Computed values

* K2Tl2Se2S [C2/m, No. 12]: r2SCAN shifted to the HSE06 gap + spin-orbit coupling direct-transition absorption onset at α = 10 × 10⁴ cm⁻¹ 0.92 eV
* SrIn2Se4 [Fddd, No. 70], In on the Se site (In_Se), 32h site at (0.02, 0.25, 0.59): r2SCAN+rVV10 with HSE06 band edges (2+/+) defect level above the top of the valence band 0.49 eV, (2+/+) defect level below the bottom of the conduction band 2.06 eV
* t-ZrO2(001)/BiOI(001): r2SCAN+rVV10 with HSE06 band edges (remark: this method missed its lab check) conduction band step from the substrate to the film 1.89 eV
* Sc4IrBi2 [I4/mcm, No. 140], Ir-193 Mossbauer data: DFT-r2SCAN Mössbauer quadrupole splitting of iridium -3.23 mm/s, EFG V_zz (Ir) -21.0 ×10²¹ V/m², η_Q(Ir) 0.00